Simulation summary

rev-vdW-DF2 gives Ti(N(CH3)2)2Cl2 adsorbed on Al-terminated Al3Ti(110) precovered with 2.9 CH3CH(CH2)CH3 per nm² (1.4 nm² of surface per periodic cell) (remark: the layer rearranges into a higher form than its reference, and a lower one may exist; the search may have missed a lower arrangement of the layer) a shortest Ti-Ti bond length at the adsorbate/surface interface of 2.77 angstrom, a shortest adsorbate-to-substrate Ti–Al bond distance of 2.88 angstrom, a shortest adsorbate-to-substrate N–Al bond distance of 1.96 angstrom, a shortest adsorbate-to-substrate Cl–Al bond distance of 2.45 angstrom, a longest Ti–N bond in the adsorbed species of 2.26 angstrom and a longest C–N bond in the adsorbed species of 1.48 angstrom.